First-principles data

When a Si dangling bond (backed by three O) with added Cl near the interface of SiO2 on Si(001) (3.1 Å into the amorphous SiO2 from interface 1) is calculated with DFT (r2SCAN) (remark: one site in one model; shallow levels aren't counted; a lower structure may be missing), the stable charge q for E_V ≤ E_F ≤ E_C of Si is 0.00 e.